At the r²SCAN+rVV10 level, a free-standing (001) film of 12 cation layers cut from polar orthorhombic (Pca21) Hf0.5Zr0.5O2 (polar axis c, Hf and Zr in alternate planes, 1×2 cell, with 1 × (O²⁻ added on the positive face and O²⁻ taken off on the negative face) per 53 Å² cell) (remark: not checked against measurements) shows an interlayer spacing between cation layers 7 and 8 (numbered from the positively polarized surface) of 2.528 Å, an interlayer spacing between cation layers 8 and 9 (numbered from the positively polarized surface) of 2.527 Å, an interlayer spacing between cation layers 9 and 10 (numbered from the positively polarized surface) of 2.530 Å, an interlayer spacing between cation layers 10 and 11 (numbered from the positively polarized surface) of 2.543 Å and an interlayer spacing between cation layers 11 and 12 (numbered from the positively polarized surface) of 2.715 Å.